| compound | symmetry | system | method | result |
|---|---|---|---|---|
| monoclinic Ta2Mo2C3 | C2/m, No. 12 | zinc dissolved at low concentration | DFT (r2SCAN) | heat of solution of Zn 1.79 eV; heat of solution of Zn at saturation 1.86 eV; change of volume by one atom of Zn -1.4 Å³ |
| Ag4Ga3Cr(SO4)8 | C2/m | - | r2SCANh | calculated band gap 3.91 eV |